Crystal	Case	Method	Remark	Result
S + Pd system (two neutral atoms in free space)	most stable electronic state found, E = 0 for the dissociated atoms	scalar-relativistic MP2	not checked against measurements	interaction energy (2 Å apart) -2.821 eV
Nb + Hf system (two neutral atoms in free space)	most stable electronic state found, E = 0 for the dissociated atoms	scalar-relativistic MP2	not checked against measurements; lacks spin-orbit coupling, which matters here; far from CCSD(T), as second order isn't enough	interaction energy (1.4 Å apart) 25.55 eV; interaction energy (1.5 Å apart) 12.99 eV; interaction energy (1.6 Å apart) 5.241 eV
Na + Kr system (two neutral atoms in free space)	most stable electronic state found, E = 0 for the dissociated atoms	scalar-relativistic ωB97M-V	not checked against measurements	interaction energy (0.2 Å apart) 7615.6 eV; interaction energy (0.25 Å apart) 4795.5 eV; interaction energy (0.3 Å apart) 3145.3 eV; interaction energy (0.35 Å apart) 2140.4 eV; interaction energy (0.4 Å apart) 1511.3 eV; interaction energy (0.45 Å apart) 1105.1 eV
H + Mg system (two neutral atoms in free space)	most stable electronic state found, E = 0 for the dissociated atoms	scalar-relativistic r2SCAN	not checked against measurements	interaction energy (1.2 Å apart) 0.821 eV; interaction energy (1.3 Å apart) -0.233 eV; interaction energy (1.4 Å apart) -0.908 eV
an isolated pair of neutral Rh and La atoms	lowest electronic state found, relative to the separate atoms	scalar-relativistic LDA	not checked against measurements	interaction energy (0.8 Å apart) 660.5 eV; interaction energy (0.9 Å apart) 408.2 eV; interaction energy (1 Å apart) 247.3 eV; interaction energy (1.1 Å apart) 147.7 eV; interaction energy (1.2 Å apart) 86.90 eV; interaction energy (1.3 Å apart) 49.63 eV
Se + Mo system (two neutral atoms in free space)	most stable electronic state found, E = 0 for the dissociated atoms	scalar-relativistic Hartree-Fock	not checked against measurements	interaction energy (0.7 Å apart) 676.7 eV; interaction energy (0.8 Å apart) 419.6 eV; interaction energy (0.9 Å apart) 270.4 eV; interaction energy (1 Å apart) 176.9 eV; interaction energy (1.1 Å apart) 117.1 eV; interaction energy (1.2 Å apart) 77.51 eV
Ir + Bi system (two neutral atoms in free space)	most stable electronic state found, E = 0 for the dissociated atoms	scalar-relativistic ωB97M-V	not checked against measurements	interaction energy (1 Å apart) 386.9 eV; interaction energy (1.1 Å apart) 248.1 eV
O + Ba system (two neutral atoms in free space)	most stable electronic state found, E = 0 for the dissociated atoms	scalar-relativistic CCSD(T)	not checked against measurements	interaction energy (1.1 Å apart) 37.69 eV; interaction energy (1.2 Å apart) 19.98 eV; interaction energy (1.3 Å apart) 9.412 eV; interaction energy (1.4 Å apart) 3.098 eV; interaction energy (1.5 Å apart) -0.694 eV; interaction energy (1.6 Å apart) -2.971 eV